Calculations on a neutral S atom on Ge's site in H-passivated Ge(110) (1.36 nm² cell) with HSE06-D3(BJ)//r2SCAN+rVV10 (remark: r2SCAN+rVV10 missed its lab check) yield an E_seg(6→4), negative = favourable of 0.00 eV.